Calculated properties

GaIn₆Sb (space group No. 187) by rev-vdW-DF2 → average DOS within approximately ±0.2 eV of the Fermi level 0.537 states/eV per atom
TaN (space group P-6m2), on the lattice of WN by GGA-PBE → average DOS within approximately ±0.2 eV of the Fermi level 0.031 states/eV per atom, G_VRH 280.3 GPa, Young's modulus E in the Hill approximation 689.0 GPa, C11 782.1 GPa, C12 272.3 GPa, C13 201.1 GPa; vs measured: unstrained TaN (hcp): Young's modulus = 575.6 GPa
body-centered cubic molybdenum, uniaxially strained by +2.4% along [111], zero transverse strain by LDA → average DOS within approximately ±0.2 eV of the Fermi level 0.630 states/eV per atom, average band velocity magnitude at E_F 8.050 10⁵ m/s, ΔE vs. the undeformed cell 10.65 meV/atom, σ (uniaxial, tension positive) 9.381 GPa
Ba₂Cu₂PSb (space group No. 187) by PBE+D4 → average DOS within approximately ±0.2 eV of the Fermi level 0.212 states/eV per atom